Calculated properties

Task: estimate the DFT (r2SCAN) result for KLiRbIrH6 in F-43m.
Answer: crystal density 3.858 g/cm3, average distance from each atom to its closest neighbor 1.998 Å, unit-cell edge length a 8.281 Å and ⟨dNN⟩ (Li site, 12-fold coordination) 2.957 Å

Q: What does DFT (r2SCAN) give for HgCd2STe2 in Cm?
A: The crystal density is 6.202 g/cm3, the average distance from each atom to its closest neighbor is 2.655 Å, the unit-cell edge length a is 14.87 Å, the lattice constant b is 4.493 Å, the c lattice constant is 6.304 Å and the ∠(a, c) of the conventional cell is 115.0 degrees.

Q: What does DFT (r2SCAN) give for InPd₂Mn in Fm3̄m ((001)-plane biaxial strain: +1.5%)?
A: The crystal density is 9.769 g/cm3, the average distance from each atom to its closest neighbor is 2.765 Å, the shortest Pd nearest-neighbour distance is 2.765 Å, the distance from palladium to the furthest atom in its first coordination sphere is 2.765 Å and the strain perpendicular to the (001) plane is -2.590 %.

Q: What does DFT (r2SCAN) give for ScPO₄ in Cmmm?
A: The crystal density is 4.048 g/cm3, the average distance from each atom to its closest neighbor is 1.760 Å, the unit-cell edge length a is 6.209 Å, the lattice constant b is 6.590 Å, the c lattice constant is 2.805 Å and the ⟨dNN⟩ (P site, 6-fold coordination) is 1.751 Å.
Experimentally, ScPO4 (tetragonal, I41/amd) has a density of 3.7 g/cm³.

Q: What does rVV10 give for ordered LaInSe₂.₅S₀.₅ in Cm?
A: The crystal density is 5.030 g/cm3, the average distance from each atom to its closest neighbor is 2.755 Å, the unit-cell edge length a is 19.93 Å, the lattice constant b is 4.396 Å, the c lattice constant is 7.617 Å and the ∠(a, c) of the conventional cell is 112.5 degrees.

Q: What does DFT (PBEsol) give for GaSc₃Se₄Te₂ in C2?
A: The crystal density is 5.008 g/cm3, the average distance from each atom to its closest neighbor is 2.652 Å, the unit-cell edge length a is 6.604 Å, the lattice constant b is 12.39 Å, the c lattice constant is 6.604 Å and the ∠(a, c) of the conventional cell is 107.9 degrees.

Task: estimate the hybrid DFT (HSE06) result for CdSe in P4₂/mnm.
Answer: crystal density 5.206 g/cm3, average distance from each atom to its closest neighbor 2.635 Å, unit-cell edge length a 7.477 Å, c lattice constant 4.368 Å and ⟨dNN⟩ (Se site, 4-fold coordination) 2.666 Å
Measurements on CdSe (P63mc) find a density of 5.74 g/cm³ (300 K).

Q: What does DFT (r2SCAN) give for MoMn₂ in I4/mmm (remark: doubtful)?
A: The crystal density is 7.870 g/cm3, the average distance from each atom to its closest neighbor is 2.634 Å, the unit-cell edge length a is 3.181 Å, the c lattice constant is 8.586 Å and the ⟨dNN⟩ (Mn site, 14-fold coordination) is 2.846 Å.

Q: What does DFT (r2SCAN) give for Sn₃Ge₂Pb₇ in Cm?
A: The crystal density is 7.311 g/cm3, the average distance from each atom to its closest neighbor is 2.806 Å, the unit-cell edge length a is 15.74 Å, the lattice constant b is 4.674 Å, the c lattice constant is 13.38 Å and the ∠(a, c) of the conventional cell is 115.7 degrees.

Q: What does hybrid DFT (HSE06) give for Cd₄BeSTe₄ in Imm2?
A: The crystal density is 5.501 g/cm3, the average distance from each atom to its closest neighbor is 2.602 Å, the unit-cell edge length a is 4.354 Å, the lattice constant b is 22.52 Å, the c lattice constant is 6.164 Å and the mean Be NN distance is 2.426 Å.

Q: What does hybrid DFT (HSE06) give for Sc₂S₃ in Pnma?
A: The crystal density is 3.348 g/cm3, the average distance from each atom to its closest neighbor is 2.579 Å, the unit-cell edge length a is 7.161 Å, the lattice constant b is 3.598 Å and the c lattice constant is 14.33 Å.
Measurements on Sc2S3 (Fddd) find a density of 2.91 g/cm³.

Q: What does DFT (r2SCAN) give for SnCd₅S₄Te₂ in P3m1?
A: The crystal density is 4.934 g/cm3, the average distance from each atom to its closest neighbor is 2.639 Å, the unit-cell edge length a is 4.352 Å, the c lattice constant is 21.84 Å and the ⟨dNN⟩ (Sn site, 4-fold coordination) is 2.809 Å.

Task: estimate the DFT (r2SCAN) result for SrBa₄N₂S₂ in C2/m.
Answer: crystal density 4.630 g/cm3, average distance from each atom to its closest neighbor 2.776 Å, unit-cell edge length a 14.70 Å, c lattice constant 8.323 Å, ∠(a, c) of the conventional cell 122.4 degrees and mean Sr–neighbor distance (3 nearest neighbors) 2.909 Å

Q: What does DFT (r2SCAN) give for Sn₂Ni₃Ag₂ in R3̄m?
A: The crystal density is 9.495 g/cm3, the average distance from each atom to its closest neighbor is 2.606 Å, the unit-cell edge length a is 4.310 Å, the c lattice constant is 20.52 Å and the ⟨dNN⟩ (Ag site, 11-fold coordination) is 2.849 Å.

Q: What does DFT (r2SCAN) give for Al₂SbBi in I4̄2d?
A: The crystal density is 5.184 g/cm3, the average distance from each atom to its closest neighbor is 2.700 Å, the unit-cell edge length a is 6.271 Å, the c lattice constant is 12.53 Å and the ⟨dNN⟩ (Al site, 4-fold coordination) is 2.715 Å.

Q: What does DFT (PBEsol) give for ZnCu₂SiSe₄ in I4̄2m?
A: The crystal density is 5.371 g/cm3, the average distance from each atom to its closest neighbor is 2.349 Å, the unit-cell edge length a is 5.498 Å, the c lattice constant is 10.97 Å and the ⟨dNN⟩ (Zn site, 4-fold coordination) is 2.466 Å.
In experiments on ZnCu2SiSe4 (orthorhombic, Pmn21), the density is 5.25 g/cm³ (calculated from lattice parameters).